With MACE-MPA-0 (machine-learned potential), we obtain for Ba2GeO4 (space group P21/m) a volume per atom of 19.0 A^3/atom. Calculations on Ti12Zn2AlGa (space group Fm-3) with SevenNet-0 (machine-learned potential) yield an E_f of -0.26 eV atom⁻¹. With DFT-PBEsol, we obtain for a neutral Ga vacancy (site 4 of 4) in In3Ga4As7 (space group P1) (28-atom cell) a calculated gap between the highest occupied and lowest unoccupied levels of 0.000 eV. With HSEsol, we obtain for the (1 0 0) face of Fe2PdNi (space group I4/mmm) (slab thickness = 3.6 Å) a vacuum work function of 4.42 eV. With PBEsol+D3(BJ), we obtain for a neutral Te self-interstitial (Te_i) in CsLaTe2 (space group P63/mmc) (simulation box of 32 atoms) a calculated largest spacing between adjacent energy levels near the Fermi level of 1.305 eV and a calculated gap between the highest occupied and lowest unoccupied levels of 1.305 eV. With DFT-r2SCAN, we obtain for vanadium on the Sn site in a sheet of HfSnPtSe6 (1-in-4 replacement) a conduction band minimum below the vacuum level of 5.67 eV. Calculations on Sn on the As site (Sn_As) (next to 1 Al and 3 In) in In2Al3As2Sb3 (space group Cm) (1-in-6 replacement) with DFT-r2SCAN yield a cell parameter a of 7.573 angstrom, a unit-cell parameter b of 4.377 angstrom, a c lattice constant of 17.97 angstrom, a mean distance between the dopant and its 4 nearest neighbours of 2.723 angstrom and a relative change in volume per atom of 1.585 %. With DFT-r2SCAN, we obtain for the (11-20) face of CsCoF3 (space group P63/mmc) (slab thickness = 6.2 Å) a surface formation energy of 0.20 J/m².